Task: estimate the HSE06 hybrid DFT result for a magnesium dopant on a silicon site paired with a nitrogen dopant on a carbon site in 4H-CSi (4H polytype, charge 0, spin 1/2, on the hexagonal site of C and the quasi-cubic site of Si, about C1 symmetry, nucleus: Si with 4 C at 1.85 to 1.89 Å, 1.85 Å from the atom with the most spin).
Answer: Voronoi spin population of the atom 0.000 electrons, Ns↑ − Ns↓ in the atom's PAW sphere -0.003 electrons, PAW-sphere p spin population of the atom -0.007 electrons and d-projected spin magnetization within the atom's PAW sphere 0.009 electrons

Task: estimate the HSE06 hybrid DFT result for a barium dopant on a hafnium site paired with a tungsten dopant on a hafnium site in monoclinic HfO2 (space group No. 14) (charge +1, spin 1/2, about C1 symmetry, nucleus: Hf with 7 O at 2.00 to 2.79 Å, 2.79 Å from the atom with the most spin) (remark: a lower, rearranged state exists).
Answer: Voronoi spin population of the atom -0.010 electrons, PAW-sphere p spin population of the atom -0.001 electrons and d-projected spin magnetization within the atom's PAW sphere -0.008 electrons